Calculated properties

Crystal & System & Functional & Shortest bond length from As to the ligand's carboxyl O [Å] & Longest bond length from As to the ligand's carboxyl O [Å] & Shortest bond length from As to hydroxide [Å] & Longest bond length from As to hydroxide [Å] \\
\hline
aqueous [As(C2O4)(OH)2]⁻ & seesaw, singlet, ligand bound by 2 carboxyl O; ligand, in any protonation state: oxalate & B3LYP-D4/C-PCM with no outer waters & 1.939 & 2.452 & 1.800 & 1.836 \\